DFT results

Q: What does PBE+U give for SrFe2F7 (C2)?
A: The formation energy is -3.1 eV per atom.

Q: What does SevenNet-l3i5 (machine-learned potential) give for ordered CdS0.5Se0.5 (P63mc)?
A: The formation energy is -0.6 eV per atom.

Task: estimate the PET-OMAD-S (machine-learned potential) result for Ga3InNSb3 (R3m).
Answer: formation energy 0.0 eV per atom

Task: estimate the DFT (PBE) result for NbScSn2O6 (P4/mmm).
Answer: formation energy -2.2 eV per atom